According to rev-vdW-DF2, the Si2H6 adsorbate on Ir(111) precovered with acetylacetonate (acac) at an areal density of 3.1 nm⁻² (1.61 nm² cell, acac: acetylacetonate) (remark: this method missed its lab check on clean surfaces; it may split as it lands; the layer has a lower arrangement that the search missed; the search may have missed a lower arrangement of the layer) has a chemisorption or physisorption energy (negative if bound) of -0.31 eV.
According to ωB97M-V//r²SCAN+rVV10, O adatom on amorphous SiO2 with 4.1 OH/nm² (coverage of 0.69 nm⁻²) (remark: the same calculation in r2SCAN+rVV10 missed its lab check; distant slab atoms move, so it may depend on the cell's size; one small patch, and a learned potential made the glass; the surface is metastable, as it has a lower form; a bond of the surface opens) has an E_slab+ads − E_slab − E_ads,free of -1.74 eV and an adsorption energy per half O2 molecule consumed, free O2 as reference of 0.94 eV.
At the r²SCAN+rVV10//rev-vdW-DF2 level, adsorbed cyclo-CH2CH2CH2CH2CHCH on the Si-terminated (210) surface of TiSi (indexed with b < c < a) (remark: the same calculation in rev-vdW-DF2 missed its lab check) shows a chemisorption or physisorption energy (negative if bound) of -0.87 eV and a formation energy ΔE_f with respect to gaseous CH4 and H2 of 5.04 eV.
According to ωB97M-V//r²SCAN+rVV10, AlMe2Cl adsorbed on bare amorphous Al2O3 (coverage 0.90 per nm², intact) (remark: not checked against measurements; one small patch, and a learned potential made the glass; counts from the monomer, though the vapour can be largely dimers; at best metastable, as a reacted form is lower in r2SCAN+rVV10) has an E_slab+ads − E_slab − E_ads,free of -2.81 eV.